First-principles data

Compound & System & Functional & Remark & Result \\
\hline
adsorbate-free β-Si$_{3}$N$_{4}$(0001) & Cl atom (bonded to Si of the surface) of reacted BCl3 (split into BCl2 (on N and Si) and Cl (on Si)), at a coverage of 0.67/nm² & PBEsol ΔSCF on r2SCAN+rVV10 geometries & not checked against measurements; the surface is metastable, as it has a lower form; other products may be lower & core-level Cl 2p3/2 binding-energy shift (relative to Cl bonded to B in gaseous BCl3) -1.67 eV \\
bare W(110) & reaction SiH2(NEt2)2 → SiH(NEt2)2* + H* (SiH2(NEt2)2 = bis(diethylamino)silane) at a full inhibitor layer of butanethiol (bound by BuSH → C4H9* + S* + ½ H2; 2.7 per nm²), 1.48 nm² cell & rev-vdW-DF2//r2SCAN+rVV10 & not checked against measurements; the inhibitors move aside, over an unknown barrier; the top may be a constrained point on the way into the layer & transition-state energy (relative to the separated reactants) 0.40 eV; shift of the transition-state energy by the inhibitor (inhibited less uninhibited surface, each at its best site) 3.81 eV \\
the reaction Mo(C2H5)Br3* → MoBr3* + C2H5* on Mo(110) & - & harmonic transition-state theory on rev-vdW-DF2 & this method missed its lab check on barriers; a lower path, on which other bonds change too, may exist; no saddle was found on the path; a reactant or product has no intact minimum; further bonds break past the saddle & log10 of the forward rate constant in s⁻¹ (200 °C) 9.0; log10 of the forward rate constant in s⁻¹ (300 °C) 9.9; log10 of the forward rate constant in s⁻¹ (400 °C) 10.5 \\
single Cu adatom on Cu(111) at an N coverage of 0.25 ML & - & transition-state theory on r2SCAN+rVV10 & not checked against measurements; the added element's arrangement is assumed & rate per path of hopping in the easiest direction (25 °C) 0.0070 s⁻¹; rate per path of hopping in the easiest direction (100 °C) 7.2 s⁻¹; rate per path of hopping in the easiest direction (250 °C) 20000 s⁻¹; rate per path of hopping in the easiest direction (400 °C) 1.6e+06 s⁻¹ \\